Simulation summary

hydroxylated cubic bixbyite Y2O3(111) (3.1 bridging OH/nm²), surface Y atom (bonded to 5 O, and to N of the adsorbate; 1.3 Å below the adsorbate-free surface's top heavy atom; one of 2 alike) beside the adsorbed product of the step O-H* + Ti(NMe2)4 → O-Ti(NMe2)3* + HNMe2, θ = 0.52 nm⁻²
functional: r²SCAN ΔSCF on r²SCAN+rVV10 geometries
remark: its lab check passed, but had no case like this; the product may have lower forms; less sure for a transition metal in a compound
core-level Y 3d5/2 binding-energy shift (relative to the substrate's own line): 0.13 eV
initial-state part of the Y 3d5/2 shift (relative to the substrate's own line): 0.16 eV
final-state (screening) part of the Y 3d5/2 shift (relative to the substrate's own line): -0.03 eV